1. KVO2(SeO4)·3H2O [P21], holes: HSE06 + spin-orbit coupling (remark: The holes are so heavy that they may hop rather than move in bands, which the calculation assumes) maximum PF/τ at 300 K 1.7 ×10¹⁰ W/(m K² s), maximum PF/τ at 600 K 0.99 ×10¹⁰ W/(m K² s), maximum PF/τ at 900 K 0.94 ×10¹⁰ W/(m K² s)
2. La3AsS6 [Cmc21]: r2SCAN and r2SCAN+rVV10 (remark: signs depend on the cell's orientation) ionic contribution to the Pockels coefficient r33 7.47 pm/V, ionic contribution to the Pockels coefficient r23 0.55 pm/V, ionic contribution to the Pockels coefficient r51 -0.60 pm/V, ionic contribution to the Pockels coefficient r13 -0.22 pm/V, ionic contribution to the Pockels coefficient r42 -0.32 pm/V
3. ZnAlPS [R3m], holes: HSE06 + spin-orbit coupling S (600 K, doping 1e+18 cm⁻³) 633 μV K⁻¹, S (600 K, doping 1e+19 cm⁻³) 436 μV K⁻¹, S (600 K, doping 1e+20 cm⁻³) 244 μV K⁻¹, S (600 K, doping 1e+21 cm⁻³) 90 μV K⁻¹
4. ScIn(PO4)2 [I-4m2]: r²SCAN (remark: signs depend on the cell's orientation) nonlinear optical coefficient d31 1.41 pm/V